[r2SCAN+rVV10] GaAsO3 (C2/c): calculated bandgap = 4.15 eV
[r2SCAN+rVV10] SnZnAgLiTe4 (I-4): calculated density = 5.40 g/cm^3, decomposition energy (negative if stable) = 17 meV atom⁻¹, cohesive energy (E_coh) = 2.94 eV per atom
[r2SCAN+U] LiCo2O4 (lithium cobalt oxide) (Imma): net spin moment = 0.00 Bohr magnetons per atom
[r2SCAN, against HSE06's band edges] zinc metagermanate ilmenite, Li-for-Zn substitution: dopant acceptor level above the VBM = 0.92 eV, ionization energy of the deepest defect level, measured from the nearer band edge = 0.92 eV
[r2SCAN] manganese monosilicide (101) surface (Pnma): work function φ = 4.79 eV
[r2SCAN+rVV10] K2La5In2Te6 (potassium lanthanum indium telluride) (P63mc): G = 22 GPa, tensile modulus = 56 GPa
[r2SCAN+U+rVV10] Cr12Ge6O27Cl4F2 (C2): calculated bandgap = 3.14 eV
[r2SCAN] Bi2MgS4 (bismuth magnesium sulfide) (Pnma): formation energy per atom = -0.74 eV per atom
[r2SCAN+rVV10] Nd2As3Se2 (C2/m): formation energy per atom = -1.39 eV per atom
[r2SCAN] V5Mn4FeCu2 intermetallic (Pmma): formation energy per atom = -0.13 eV per atom
[r2SCAN] BiPbKTeO6 (P21): net spin moment = 0.00 Bohr magnetons per atom
[r2SCAN+rVV10] sodium nitrate (R-3): exfoliation energy normalised by in-plane area = 14.1 meV/Å^2
[r2SCAN+rVV10] Be4PoTe3 (P-43m): B_0 = 59 GPa
[PBEsol] UB2 (P6/mmm): calculated density = 13.40 g/cm^3, decomposition energy (negative if stable) = -177 meV atom⁻¹, electronic DOS g(E_F) = 0.76 per eV per atom; vs measured: density = 12.7 g/cm³ (298 K)
[r2SCAN] LuFeCo intermetallic (Imma): root-mean-square Fermi speed ⟨v_F²⟩^(1/2) = 4.07 10⁵ m/s, unscreened plasma frequency along a = 3.55 eV, plasma frequency ω_p along b = 4.07 eV, c-axis plasma frequency = 3.56 eV
[PET-MAD] 6H-GaAs (P63mc), temperature: 1200: maximum minus minimum axial CTE (300–1200 K, uMLIP MD) = 0.1 10⁻⁶/K
[HSEsol] ZrIr2Zn (P4/mmm): formation energy per atom = -0.82 eV per atom
[r2SCAN+U] barium nickel vanadate (R-3): B_0 = 76 GPa
[r2SCAN] Pt3PbSn5 (C2/c), interstitial H: binding energy E_b of one inserted H atom = -0.81 eV, excess volume of the cell with one added H atom over the pristine cell = 10.8 Å³, Δμ_tot of the cell upon incorporation of a single H atom = 0.00 Bohr magnetons
[HSE06] BaCaZrF8 (C2/c): formation energy per atom = -4.04 eV per atom
[r2SCAN+U] brannerite-type MgV2O6 (C2/m), (20-1) surface, on: anion: anion-site hydrogen adsorption energy ΔE_ads = -0.80 eV
[r2SCAN] defect pyrochlore TcPbO3: calculated density = 8.41 g/cm^3, decomposition energy (negative if stable) = 35 meV atom⁻¹, cohesive energy (E_coh) = 5.00 eV per atom, electronic DOS g(E_F) = 0.20 per eV per atom
[HSE06] KLaO4 (C2/m): calculated min. direct gap = 4.87 eV
[r2SCAN] MgZn2O3 (magnesium zinc oxide) (Cc): B_0 = 141 GPa
[r2SCAN+rVV10] SnGe4Si3 (P-43m): G = 54 GPa, tensile modulus = 132 GPa
[r2SCAN+rVV10] magnesium (P-6m2): formation energy per atom = 0.07 eV per atom
[r2SCAN] Ca5CdWO6F6 (P1): stabilisation energy of the self-trapped hole relative to the delocalised hole = 1.12 eV, single-particle level of the hole polaron measured from the VBM = 2.60 eV
[r2SCAN] Al3AsP2 (Cmc21): net spin moment = 0.00 Bohr magnetons per atom
[r2SCAN] Ca14Ti13H2O39 (Pm): calculated density = 3.82 g/cm^3, decomposition energy (negative if stable) = 29 meV atom⁻¹, cohesive energy (E_coh) = 6.32 eV per atom
[r2SCAN] epsilon-Al8Fe5 (110) surface: work function φ = 4.37 eV
[r2SCAN+rVV10] Al14Sb17 (aluminum antimonide) (R3m), (01-12) facet (remark: may be polar): surface formation energy = 0.73 J m⁻²
[r2SCAN+rVV10] Ba13B66 (barium boride) (P4/mmm): volume per atom = 12.0 Å^3/atom